First-principles data

Within r²SCAN+U+rVV10, LiMn3Br8 (R-3m) is found to have a magnetic moment per atom of 1.2 Bohr magnetons per atom. α-ThCl₄ was studied in r²SCAN+rVV10, where its average electron effective mass equals 17.00 m_0. Within r²SCAN+rVV10, barium indium antimonide (BaIn₂Sb₂) (R3̄m) is found to have a DOS at E_F of 0.004 per eV per atom. Within r²SCAN, vanadium tungsten silicide (V₂WSi₆) (C222) is found to have a Bader partial charge averaged over V sites of 0.91 e, a Bader partial charge averaged over W sites of 0.11 e and a Bader partial charge averaged over Si sites of -0.32 e. Within r²SCAN, calcium copper germanide (Ca₂Cu₆Ge₅) (I4/mmm) is found to have a formation energy per atom of -0.3 eV atom⁻¹. Within r²SCAN, Hf₂VCo₃ intermetallic (R3̄m) is found to have a C11 of 358 GPa, a C12 of 98.1 GPa, a C13 of 131 GPa, a C33 of 369 GPa, a C44 of 56.8 GPa and a C14 of -0.9 GPa. Rb₂CaH₂Cl₂ (I4/mmm) was studied in r²SCAN+rVV10, where its formation energy per atom equals -1.5 eV atom⁻¹. Within r²SCAN, Sr₅MgAg₂ intermetallic (I4/mcm) is found to have a resistivity–mean free path product along the worst axis of 38.6 ×10⁻¹⁶ Ω m². Within r²SCAN+rVV10, potassium silver zinc chloride (KAgZn₂Cl₆) (C2/c) is found to have a principal EFG component V_zz at the K site of 1.30 ×10²¹ V/m², an EFG asymmetry (K) of 0.39, an unsigned quadrupole coupling constant (QCC) of K of 1.89 MHz, a highest K NQR frequency of 0.969 MHz, a principal EFG component V_zz at the Ag site of -10.8 ×10²¹ V/m² and an EFG asymmetry (Ag) of 0.03. Within r²SCAN, CuAu₂Sn₄ intermetallic (C2/m) is found to have a real part of the dielectric constant at a wavelength of 633 nm of -26 and an imaginary relative permittivity (2nk) at 633 nm of 24. Hf₃Al₇ intermetallic (C2/m) was studied in r²SCAN, where its Fermi-level DOS including spin-orbit effects equals 0.38 per eV per atom and its cohesive energy including spin-orbit coupling equals 4.76 eV atom⁻¹. C₈H₇O₂RbTe (P2₁/c) was studied in r²SCAN+rVV10 shifted to the HSE06 gap, where its computed absorption onset relative to the band gap equals 0.11 eV, its lowest photon energy with direct absorption coefficient α_dir ≥ 10 μm⁻¹ equals 3.40 eV, its direct absorption coefficient at 589 nm equals 0.00 per μm and its ideal solar conversion efficiency of a 0.5 micron thick PV cell without phonon-assisted absorption equals 7.4 %.